Calculated properties

TiB2 in P6/mmm, migration of the Pt interstitial; optB86b-vdW on r²SCAN geometries (remark: not checked against measurements); barrier to migration parallel to the (001) plane 2.24 eV; migration barrier in all three dimensions 3.12 eV; energy of the true interstitial relative to the lowest-energy configuration, in which it occupies a host site 1.79 eV; activation energy for migration as a true interstitial, with no stop on a host atom's site 0.45 eV
rhombohedral Bi2Te3 in R-3m, interstitial Si; r²SCAN+rVV10 with HSE06 band edges (remark: a lower state may be missing; this method missed its lab check on levels); ZPL energy for hole capture by the +3 charge state 0.49 eV; Franck–Condon relaxation energy on hole trapping by the +3 charge state 0.21 eV; ⟨ħω⟩ (h⁺ capture, initial q = +3) 14 meV; lower bound on the Huang–Rhys factor S for hole capture in charge state +3 14.9; classical barrier ΔE_b for non-radiative hole capture in the +3 charge state 0.09 eV; 300 K emission peak width (FWHM) for capture of a VBM hole by the +3 charge state 0.25 eV
bare MgO(100), one impact of a neutral 50 eV Ar atom, incident along the normal, aimed at a point 0.1 Å from the middle of the widest gap between the top atoms, on a line that passes 1.40 Å from O at the top and 1.45 Å from Mg at the top, slab at 0 K, depths below the host's highest atom, negative above it; r²SCAN molecular dynamics (remark: the total energy wasn't well conserved; one trajectory, not a mean); total kinetic energy of the slab atoms after 0.8 fs 0.00 eV; total kinetic energy of the slab atoms after 5 fs 0.00 eV; total kinetic energy of the slab atoms after 9.2 fs 0.00 eV; total kinetic energy of the slab atoms after 13.4 fs 0.02 eV; total kinetic energy of the slab atoms after 17.8 fs 0.58 eV; total kinetic energy of the slab atoms after 21.8 fs 4.75 eV
dissociation of adsorbed SiH3Cl into adsorbed SiH2Cl and H on the F-covered, Si-terminated NbSi2(10-12) surface (16.3 F nm⁻²), in-plane cell area 1.53 nm²; harmonic transition-state theory on RPBE//rev-vdW-DF2 (remark: the surface itself rearranges; an adsorbed state may be short-lived; the layer rearranges into a higher form than its reference, and a lower one may exist; the layer has a lower arrangement that the search missed; the layer rearranges into a lower form than its reference; may include a further rebuilding of the surface; only an estimate, as no saddle converged; may be too fast, as any rise to the separated fragments isn't counted); log10 of the backward rate constant in site⁻¹ s⁻¹ at 300 °C and unit coverages 7.8
Ru2Al3 in I4/mmm, Pt diffusion via vacancies, occupying the Ru lattice site, associated with a missing Ru atom; RPBE on r²SCAN geometries (remark: not checked against measurements); solute–vacancy binding energy (positive = attractive) 0.18 eV
a-SiO2 terminated by OH at an areal density of 4.1 nm⁻², band of the symmetric N-C stretch of CH3 bonded to N (mixed with the rock of CH3 bonded to N; Si-N stretch of N bonded to two C and Si; the higher in wavenumber of 2 such; one mode per cell) at the reacting site after the step O-H* + SiMe2(NMe2)2 → O-SiMe(NMe2)2* + CH4, in-plane cell area of 1.5 nm²; rev-vdW-DF2 (remark: not checked against measurements; one small patch, and a learned potential made the glass; the product may have lower forms); I_IR per cell (E ⊥ surface) 9.5 km/mol
2H-AlN, N-Y pair (N_i–Y_Al), charge +1, spin 1, about C1 symmetry, nucleus: N with 1 N at 1.25 Å, 2 Al at 1.81 to 2.30 Å and 1 Y at 2.31 Å, part of the defect and with the most spin; r²SCAN on HSE06 geometries (remark: in a test radical the isotropic part was over 25% off the all-electron value); ¹⁴N isotropic hyperfine coupling constant 25.8 MHz; ¹⁴N anisotropic hyperfine constant b (A∥ = a + 2b) -13.0 MHz
OH-terminated α-Al2O3(0001) with a bridging-OH coverage of 15.3 per nm², reaction O-H* + Co(iPr-amd)2 → O-Co(iPr-amd)* + HiPr-amd (first ligand exchange; iPr-amd = N,N'-diisopropylacetamidinato), A = 1.37 nm² per surface cell; RPBE//r²SCAN+rVV10 (remark: not checked against measurements); net reaction energy including product desorption, from separated reactants to separated products 0.88 eV; energy of reaction from isolated reactants to isolated products, at the best site identified 0.76 eV; product-complex energy relative to the separated reactants (products adsorbed, not yet desorbed) 2.61 eV; desorption energy of the gas-phase product -1.73 eV
Ba-doped monoclinic HfO2 (P21/c) with Ba on 6.25% of cation sites and charge-compensating vacancies on 3.12% of O sites, in-plane cell vectors of the polar phase's (001) plane scaled by +2% biaxial strain, own orientation of lowest energy, one special quasi-random Hf30Ba2O62 cell; LDA (remark: not checked against measurements; the monoclinic phase is strongly distorted); relative energy (polar Pca2_1 film = 0) -29.6 meV per formula unit
a-InGaO (In:Ga = 1:1), O atom (bonded to 3 In and 1 Ga at 1.88 to 2.35 Å), defect-free, melt-quenched sample 6; LAK on r²SCAN geometries (remark: such values missed their lab check; a learned potential made the glass); ¹⁷O quadrupole coupling C_Q (eQV_zz/h) 2.38 MHz
amorphous indium gallium zinc oxide with an atomic ratio of In:Ga:Zn = 10:1:1, O atom (bonded to 4 In; 2.87 Å from the defect) at an O vacancy with one H 2.5 Å away (charge -1; as H on metal; the missing O was bonded to 2 In and 1 Ga; the metals nearest to the vacant site are In at 1.4 Å, Ga at 1.6 Å, In at 2.2 Å, In at 3.2 Å and In at 3.5 Å); LAK on r²SCAN geometries (remark: such values missed their lab check; a learned potential made the glass; metals trap two of the electrons, and in HSE06 such forms are almost never as stable as charge +1); ¹⁷O quadrupole coupling C_Q (eQV_zz/h) 2.60 MHz
GaAs in F-43m, Si on As's site at the Ga core of the perfect 60° dislocation, Burgers vector 1/2⟨110⟩, line along ⟨110⟩, glide plane (111), core structure: glide set, with a 5/7 ring and a single period, one defect per 16.0 Å of line; HSE06 on r²SCAN geometries (remark: the same calculation in r2SCAN missed its lab check in Si; includes the potential of a charged line, which depends on the cell); defect–dislocation interaction energy, attraction counted as positive, Fermi energy 0.17 eV above the valence band edge 0.40 eV; defect–dislocation interaction energy, attraction counted as positive, Fermi energy 1.08 eV above the valence band edge 0.40 eV
MgZnO2 in space group Pmc2₁ with 3.12% Ge substitution on the Mg sublattice, 6.6×10²⁰ cm⁻³, ordered alloy phase, periodic dopants in the neutral charge state, undoped r2SCAN lattice vectors, spin-orbit effects omitted; TASK on r²SCAN geometries (remark: not checked against measurements); calculated centroid of the Ge s-derived gap state above the VBM 1.61 eV; calculated Ge-s impurity band bottom relative to E_V 1.57 eV; calculated top of the germanium s level in the band gap relative to the valence band maximum 1.62 eV; Ge s gap-state filling 100 %; Ge site projection of the Ge s impurity level in the gap 30 %
anatase TiO2 supercell of 16 formula units with 1 Y and 1 P substituting for Ti, relaxed to zero stress, lowest-energy configuration sampled; PBEsol (remark: the same calculation in r2SCAN+rVV10 missed its lab check; the rutile cell can't hold a distortion that may lower it; these methods wrongly put other TiO2 phases below rutile); relative energy (rutile = 0) -61.1 meV per formula unit
h-BN in P6_3/mmc, B-on-N antisite defect (B_N), at the measured lattice, charge -1, spin 1/2, about C3v symmetry, nucleus: B with 2 N at 1.46 Å and 1 B at 1.57 Å, 1.57 Å from the atom with the most spin, mean of 3 alike; DD-PBE0 on HSE06 geometries; a_iso(¹¹B) -13.8 MHz; ¹¹B anisotropic hyperfine constant b (A∥ = a + 2b) 5.61 MHz; ¹¹B quadrupolar coupling constant C_Q 4.44 MHz; Voronoi spin population of the atom 0.097 electrons
gas-phase dissociation Y(iPr)Cl2 → Y(iPr)Cl + Cl; ωB97M-V//ωB97X-D3(BJ) (remark: not checked against measurements); 0 K bond dissociation energy 5.45 eV
hydroxylated rutile SnO2(110), 4.7 OH_t and 4.7 OH_b per nm², surface Sn atom (bonded to 5 O, and to O of the adsorbate; 1.9 Å below the adsorbate-free surface's top heavy atom) beside the adsorbed product of the step OH* + EtOH → OEt* + H2O, at a coverage of 0.78/nm²; r²SCAN on r²SCAN+rVV10 geometries (remark: the product may have lower forms); atoms-in-molecules (AIM) charge on Sn in the ground state 2.55 e; Bader charge on core-ionised Sn, counting the hole's positive charge 2.86 e
bare (111) face of Cu2O, Cl atom (in C3H7Cl2Si; bonded to Si) of reacted Si(nPr)Cl3 (split into C3H7Cl2Si (on Cu and O) and Cl (on Cu)), at a coverage of 0.81/nm²; r²SCAN+rVV10 (remark: another termination may be more stable; the surface is metastable, as it has a lower form; includes a rearrangement of the slab; other products may be lower); chlorine–silicon bond length 2.03 Å; z coordinate relative to the highest non-hydrogen atom of the slab without adsorbate 2.2 Å
wurtzite Al0.67Sc0.33N(0001) film sandwiched between two Rh(111) electrodes under short-circuit boundary conditions, 8 cation planes thick, ordered alloy with zigzag chains of the rarer cation, fcc Rh strained to fit the film, abrupt single-domain model, polarized from bottom to top, with one N moved from the film's outermost layer into the electrode at the top interface, one per 83 Å², neutral cell, planes counted from the interface that the polarization points away from; r²SCAN+rVV10 (remark: not checked against measurements); layer-projected DOS at the Fermi energy, cation layer 7 0.0067 per eV per cation; layer-projected DOS at the Fermi energy, cation layer 8 0.038 per eV per cation
the aqueous cleavage of the Si-N bond of Si(OH)3-NHSiH3 (a cluster model of silicon nitride) by OH⁻, 1 further explicit water, etchant at 1 mol/L, associative path; LC-ωPBE-D3(BJ)/SMD//B3LYP-D4 (remark: this method missed its lab check; in ωB97M-V/SMD it lies below a neighboring minimum, so is no barrier from that side; with so few waters the separated reactants lie too high, so the etchant seems too reactive); ΔG(isolated reactants → TS3) at 25 °C with Si-N bond breaking and H transfer in TS3 20.3 kJ/mol
amorphous In-Ga-Zn oxide (In:Ga:Zn = 2:1:2), O atom (bonded to 1 In and 2 Zn; 3.90 Å from the defect) at interstitial H (charge -1; as a hydroxyl; nearest metals Zn at 2.3 Å, Zn at 2.4 Å, In at 2.4 Å, Zn at 2.5 Å and Ga at 3.3 Å); r²SCAN (remark: such values missed their lab check; a learned potential made the glass; it may ionize in a larger cell; metals trap two of the electrons, and in HSE06 such forms are almost never as stable as charge +1); ¹⁷O quadrupole coupling C_Q (eQV_zz/h) 5.98 MHz; asymmetry parameter η of the electric field gradient tensor 0.56
monoclinic HfO2, Li-Ti pair (Li_i–Ti_Hf), spin-polarized, total moment 1 μB at charge state 0 and 2 μB at charge state -1; DD-r²SCAN (remark: such values missed their lab check); Franck–Condon relaxation energy in charge state 0 after a vertical transition from charge state -1 0.98 eV; Huang-Rhys parameter for charge state 0, from the relaxed geometry of charge state -1 17; ħΩ (charge 0, 0/-1 configuration coordinate) 50 meV; Franck–Condon relaxation energy in charge state -1 after a vertical transition from charge state 0 0.95 eV; Huang-Rhys parameter for charge state -1, from the relaxed geometry of charge state 0 18; ħΩ (charge -1, 0/-1 configuration coordinate) 46 meV
(100)-oriented Si0.5Ge0.5 with a 2×1 surface whose dimer atoms each carry one H, etch step (*Si)GeF3 + HF(g) + H2O(g) → *SiH + GeF4(g) + H2O(g) (HF breaking the last Ge-Si back bond, with H2O as the proton's relay; once the site has reacted with 2 HF), reacting Ge initially has nearest neighbors F at 1.73, 1.75 and 1.75 Å and Si at 2.39 Å and loses its bond to the one at 2.39 Å, 1.22 nm² cell; r²SCAN+rVV10 (remark: this method missed its lab check on barriers; a lower path may exist; may include the relief of strain in an etched pit; one random arrangement of the alloy); ΔE‡_rev (adsorbed products → TS) 1.92 eV
S monomer on Au(111); r²SCAN+rVV10 (remark: this method missed its lab check on barriers); hopping barrier along the easiest diffusion direction 0.474 eV